{"formula": "HfPtSi", "sg": "Pnma", "case": "iron at the platinum position (Fe_Pt), substituted fraction x = 1/8", "xc": "r2SCAN+rVV10", "remark": "doubtful: it includes the strain energy of another functional's geometry", "substitution energy [eV]": 1.5}
{"formula": "kesterite CZTSe", "case": "sodium at the copper position (Na_Cu) (site 2 of 2), substituted fraction x = 1/10", "xc": "PET-OMAD-S+D3(BJ) (machine-learned potential)", "substitution energy [eV]": -1.1}
{"formula": "CoPtCu2", "sg": "P4mm", "case": "Pd substituting for Pt, 1 in 8", "xc": "GGA-PBEsol", "substitution energy [eV]": 0.2}
{"formula": "W2TiMoS8", "sg": "P3m1", "case": "antimony at the molybdenum position (Sb_Mo), substituted fraction x = 1/4", "xc": "BEEF-vdW", "remark": "doubtful: it includes the strain energy of another functional's geometry", "substitution energy [eV]": 5.1}
{"formula": "Ta4Mo3", "sg": "R-3m", "case": "titanium at the tantalum position (Ti_Ta) (site 1 of 2), substituted fraction x = 1/16", "xc": "GGA-PBEsol", "substitution energy [eV]": 0.2}
{"formula": "PdAuO2", "sg": "P63/mmc", "case": "In substituting for Au, 1 in 8", "xc": "PET-OMat-S (machine-learned potential)", "substitution energy [eV]": -1.3}
{"formula": "V3Mn4Si", "sg": "R-3m", "case": "tin at the vanadium position (Sn_V) (8-fold site), substituted fraction x = 1/12", "xc": "SOGGA", "remark": "doubtful: it includes the strain energy of another functional's geometry", "substitution energy [eV]": 1.3}
{"formula": "CuAlSTe", "sg": "I212121", "case": "tin at the aluminum position (Sn_Al), substituted fraction x = 1/8", "xc": "r2SCAN+D3(BJ)", "substitution energy [eV]": 2.2}
{"formula": "Cr23C6", "sg": "Fm-3m", "case": "sulfur at the carbon position (S_C), substituted fraction x = 1/6", "xc": "HSE", "substitution energy [eV]": 0.6}
{"formula": "Y2Sc6O", "sg": "Fm-3m", "case": "boron at the oxygen position (B_O), substituted fraction x = 1/4", "xc": "HSE", "remark": "doubtful: it includes the strain energy of another functional's geometry", "substitution energy [eV]": 4.8}
{"formula": "Mg2YPt9", "sg": "P4/mmm", "case": "Ca substituting for Mg, 1 in 4", "xc": "r²SCAN", "substitution energy [eV]": 0.0}
{"formula": "Mg3Au2Zn4", "sg": "C2/m", "case": "lithium at the zinc position (Li_Zn) (next to 2 Au, 6 Mg and 2 Zn), substituted fraction x = 1/16", "xc": "HSE", "remark": "doubtful: it includes the strain energy of another functional's geometry", "substitution energy [eV]": -0.3}